Simulation summary

According to HSE06 hybrid DFT, NbCrSr2O6 (#12) (+3% uniaxial deformation along [010]) (remark: not the ground state) has a longest Sr bond length in the first coordination shell of 2.928 Å and a strain averaged over the two transverse directions of -0.678 %.

At the r2SCAN meta-GGA level, Ru2SrS4O2 (#5) (biaxial ε∥ = -1%, (001) plane) shows a longest Sr bond length in the first coordination shell of 2.487 Å and a perpendicular strain ε⊥ along the (001) normal of 1.242 %.

At the r2SCAN meta-GGA level, MgSr5O6 (#12) (biaxial ε∥ = +2%, (100) plane) shows a longest Sr bond length in the first coordination shell of 2.721 Å and a perpendicular strain ε⊥ along the (100) normal of -1.325 %.

At the r2SCAN meta-GGA level, ordered Ba0.5Sr0.5O2 (#65) (biaxial ε∥ = -0.5%, (100) plane) shows a longest Sr bond length in the first coordination shell of 2.722 Å and a perpendicular strain ε⊥ along the (100) normal of 0.281 %.

At the r2SCAN meta-GGA level, SrCu3O4 (Cmmm) shows a longest Sr bond length in the first coordination shell of 2.639 Å.

At the r2SCAN meta-GGA level, SrCaAl2Si2O8F2 (C2) (-2.25% biaxial strain in the (010) plane) shows a longest Sr bond length in the first coordination shell of 2.603 Å and a perpendicular strain ε⊥ along the (010) normal of 1.122 %.

At the r2SCAN meta-GGA level, Al3Cu2CoCa3Sr3 (#8) (under an applied pressure of 1 GPa) shows a longest Sr bond length in the first coordination shell of 3.357 Å and a change in cell volume of -3.933 %.

According to HSE06 hybrid DFT, Sr2Li2HfSe5 (C2/m) (-1% biaxial strain in the (001) plane) has a longest Sr bond length in the first coordination shell of 3.310 Å and a perpendicular strain ε⊥ along the (001) normal of 0.827 %.

According to r2SCAN meta-GGA, TaSr2NO3 (#63) (biaxial ε∥ = -2.4%, (010) plane) has a longest Sr bond length in the first coordination shell of 2.799 Å and a perpendicular strain ε⊥ along the (010) normal of 1.884 %.

According to r2SCAN meta-GGA, SrTiF5 (C2/c) (at 1.5 GPa) has a longest Sr bond length in the first coordination shell of 2.542 Å and a change in cell volume of -2.223 %.

At the r2SCAN meta-GGA level, ordered Sr0.25Ca0.75Te0.5S0.5 (#65) shows a longest Sr bond length in the first coordination shell of 3.172 Å.

According to r2SCAN meta-GGA, orthorhombic CuSrO2 has a longest Sr bond length in the first coordination shell of 2.671 Å.

According to r2SCAN meta-GGA, AuSr2 (#58) (biaxial ε∥ = +2.4%, (010) plane) has a longest Sr bond length in the first coordination shell of 3.144 Å and a perpendicular strain ε⊥ along the (010) normal of -2.400 %.

At the HSE06 hybrid DFT level, SrAsH (P21/m) (+0.8% biaxial strain in the (010) plane) shows a longest Sr bond length in the first coordination shell of 2.764 Å and a perpendicular strain ε⊥ along the (010) normal of -0.526 %.

At the r2SCAN meta-GGA level, SrO2 (Cmcm) shows a longest Sr bond length in the first coordination shell of 2.568 Å.

At the r2SCAN meta-GGA level, Sc2Sr2O5 (#12) (under an applied pressure of 5 GPa) shows a longest Sr bond length in the first coordination shell of 2.644 Å and a change in cell volume of -8.366 %.